Simulation summary

DD-RSH-CAM predicts that a Mn_{i} center in aluminum antimonide (AlSb) (remark: a lower state may be missing; spin-orbit coupling matters here, and is left out; a less sure level; less sure for a partly filled d or f shell; this method missed its lab check) has a double donor level (2+/1+) above Ev of 0.91 eV and a double donor level (2+/1+) below Ec of 0.88 eV. DD-r²SCAN gives a Nb_{Hf} center in m-HfO2 (lowest-energy configuration for each charge state) (remark: not checked against measurements) a donor level (1+/0) above Ev of 4.15 eV, a pressure coefficient of the (+1/0) charge transition level with respect to the valence band edge of 22 meV/GPa and a d(EC − ET)/dp, +1/0 level of -14 meV/GPa. HSE gives the H_{i}–N_{O} center in cubic In2O3 (total magnetization (μB): 1 for q = +3, 0 for q = +2, metastable minimum for q = +3) (remark: it has rearranged away from the named sites; one charge is never the lowest (negative U); the pair isn't bound at some charges) a triple donor level (3+/2+) above Ev of 0.61 eV and a triple donor level (3+/2+) below Ec of 1.99 eV. HSE gives Pb on Mg's site in MgZnO2 in Pmc21 (an ordered alloy) (remark: spin-orbit coupling matters here, and is left out; the host's gap may be too narrow) a double donor level (2+/1+) above Ev of 1.52 eV, a double donor level (2+/1+) below Ec of 2.35 eV, a donor level (1+/0) above Ev of 2.00 eV and a donor ionization energy (1+/0) of 1.86 eV. DD-RSH-CAM gives Rh on Ce's site in ceria (CeO2) in Fm-3m (remark: less sure for a partly filled d or f shell; r2SCAN misplaces the host's 4f levels; a charge may not be stable) a transition level (6+/5+) above Ev of 1.24 eV, a transition level (6+/5+) below Ec of 3.89 eV, a transition level (5+/4+) above Ev of 1.35 eV and a transition level (5+/4+) below Ec of 3.79 eV. r²SCAN gives the H_{i}–Sn_{Si} center in α-quartz SiO2 (spin magnetic moments of 1 and 0 μB in charge states 0 and -1, respectively) (remark: it has rearranged away from the named sites; this method missed its lab check) an acceptor ionization energy (0/1-) of 3.58 eV and an acceptor level (0/1-) below Ec of 3.03 eV. r²SCAN+rVV10 with HSE06 band edges + a polaron self-interaction correction gives B on As's site in Al2SbAs in P-4m2 (an ordered alloy) (remark: spin-orbit coupling matters here, and is left out; may be too deep; a charge may not be stable) a double acceptor level (1-/2-) above Ev of 0.53 eV and a double acceptor level (1-/2-) below Ec of 0.80 eV. DD-RSH-CAM gives a W_{Zr} center in monoclinic ZrO2 in P2_1/c (remark: spin-orbit coupling matters here, and is left out; less sure for a partly filled d or f shell) a transition level (3-/4-) above Ev of 5.93 eV and a transition level (3-/4-) below Ec of 0.40 eV. r²SCAN with HSE06 band edges predicts that interstitial Ta in HfSiO4 in I41/amd (remark: a lower state may be missing; spin-orbit coupling matters here, and is left out; less sure for a partly filled d or f shell; the host's gap may be too narrow) has a double donor level (2+/1+) above Ev of 4.68 eV, a double donor level (2+/1+) below Ec of 2.56 eV, a double acceptor level (1-/2-) above Ev of 6.15 eV and a double acceptor level (1-/2-) below Ec of 1.09 eV. HSE gives manganese on a lattice site in diamond (C) (net spin 1 μB at charge 0 and 0 μB at charge -1) an acceptor ionization energy (0/1-) of 3.08 eV and an acceptor level (0/1-) below Ec of 2.22 eV. r²SCAN with HSE06 band edges predicts that a Pt_{Al} center in scandium aluminum nitride (ScAl7N8) in Cm (alloy with ordered site occupancy, 2a crystallographic site with 4 adjacent nitrogen atoms, 1.91 Å away on average) (remark: spin-orbit coupling matters here, and is left out; less sure for a partly filled d or f shell; the host's gap may be too narrow) has a double acceptor level (1-/2-) above Ev of 3.39 eV and a double acceptor level (1-/2-) below Ec of 1.96 eV. DD-RSH-CAM gives a Li_{i} center in B20 RuSi (remark: an unsure finite-size correction; a lower state may be missing; spin-orbit coupling matters here, and is left out; a less sure level; a level near a band edge may be too shallow; the carriers may be the host's own; this method missed its lab check) a donor level (1+/0) above Ev of 0.28 eV and a donor ionization energy (1+/0) of 0.18 eV. r²SCAN gives the Si_{Al}–Ge_{Al} center in α-Al2O3 in R-3c (lowest-energy configuration for each charge state) (remark: the pair may not be bound; its two charges lie on unlike sites or axes; not checked against measurements) a transition level (2+/0) above Ev of 4.32 eV, a pressure coefficient of the (+2/0) charge transition level with respect to the valence band edge of 26 meV/GPa and a d(EC − ET)/dp, +2/0 level of 23 meV/GPa. r²SCAN predicts that the Pt_{Si}–C_{Si} center in Si (lowest-energy configuration for each charge state) has an acceptor ionization energy (0/1-) of 0.74 eV, a pressure coefficient of the (0/-1) charge transition level with respect to the valence band edge of 1 meV/GPa and a d(EC − ET)/dp, 0/-1 level of -19 meV/GPa. G₀W₀@r²SCAN + r²SCAN relaxation energies predicts that an Ag-on-Be substitution in wurtzite BeO in P6_3mc (remark: less sure for a partly filled d or f shell; the carriers may be the host's own; a charge may not be stable; the host's gap may be too narrow; a doubtful quasiparticle; not converged with the cell's size; not checked against measurements) has a double donor level (2+/1+) above Ev of 1.36 eV. PBEsol on r²SCAN geometries gives an extra Au atom in organosilicate glass (SiCOH) with one methyl group to each Si (lowest-energy site per supercell, averaged over supercells) (remark: not checked against measurements; the glass is a bond-switching model; inside a band) a double donor level (2+/1+) above Ev of -0.83 eV. G₀W₀@r²SCAN + r²SCAN relaxation energies gives B on O's site in ZrSiO4 in I41/amd (remark: an unsure finite-size correction; the host's gap may be too narrow; not converged with the cell's size; not checked against measurements) a transition level (5+/3+) above Ev of 2.90 eV. DD-r²SCAN gives the Sn_{Ga}–C_{O} center in monoclinic Ga2O3 (lowest-energy configuration for each charge state) (remark: its two charges lie on unlike sites or axes; not checked against measurements) a transition level (1+/1-) above Ev of 3.90 eV, a pressure coefficient of the (+1/-1) charge transition level with respect to the valence band edge of 16 meV/GPa and a d(EC − ET)/dp, +1/-1 level of 29 meV/GPa. r²SCAN gives an extra Rh atom in amorphous ZnSnO3 (mean over cells' lowest sites) (remark: not checked against measurements; a learned potential made the glass; charge or spin leaves the guest in some cells; a charge between them is left out, as it didn't stay on the guest; inside a band) a transition level (3+/1-) above Ev of 1.41 eV. HSE gives Al on Mg's site next to a vacancy of Mg in MgO in Fm-3m (in its lowest form at each charge) (remark: not checked against measurements) an acceptor ionization energy (0/1-) of 0.73 eV, a pressure coefficient of the (0/-1) charge transition level with respect to the valence band edge of 3 meV/GPa and a d(EC − ET)/dp, 0/-1 level of 61 meV/GPa. G₀W₀@r²SCAN + r²SCAN relaxation energies gives Rh on Li's site in ferroelectric LiTaO3 in R3c (remark: less sure for a partly filled d or f shell; the host's gap is unsure; a doubtful quasiparticle; not converged with the cell's size; not checked against measurements) a triple donor level (3+/2+) above Ev of 1.56 eV. G₀W₀@r²SCAN + r²SCAN+rVV10 relaxation energies predicts that a Si_{i} center in magnesium cadmium telluride (Mg3CdTe4) in P-43m (ordered alloy) (remark: a lower state may be missing; spin-orbit coupling matters here, and is left out; a charge may not be stable; the host's gap may be too narrow; not converged with the cell's size; not checked against measurements) has a double acceptor level (1-/2-) above Ev of 3.10 eV. DD-RSH-CAM predicts that a Si_{Se} center in magnesium zinc selenide (MgZn3Se4) in P-43m (ordered alloy) has a transition level (4+/2+) above Ev of 0.96 eV, a transition level (4+/2+) below Ec of 2.41 eV, an acceptor ionization energy (0/1-) of 1.86 eV, an acceptor level (0/1-) below Ec of 1.51 eV, a double acceptor level (1-/2-) above Ev of 2.95 eV and a double acceptor level (1-/2-) below Ec of 0.42 eV. r²SCAN+rVV10 + SOC gives Zr on Pt's site in free-standing monolayer 1T-PtSe2 (remark: such values missed their lab check) a donor level (1+/0) above Ev of -0.25 eV, a donor ionization energy (1+/0) of 1.64 eV, a (+1/0) transition level referenced to vacuum of -6.00 eV, an acceptor ionization energy (0/1-) of 1.65 eV, an acceptor level (0/1-) below Ec of -0.26 eV and a (0/-1) transition level referenced to vacuum of -4.10 eV.